Computed values

Q: What does r2SCAN+U give for Na2TlCeBr6 (#146)?
A: The fully spin-polarised energy range at the top of the valence band is 0.79 eV and the energy separation between the spin-up and spin-down conduction band minima is 0.85 eV.

Task: estimate the r2SCAN+U result for La2NiCoO6 (P21/c).
Answer: fully spin-polarised energy range at the top of the valence band 0.57 eV and energy separation between the spin-up and spin-down conduction band minima 0.99 eV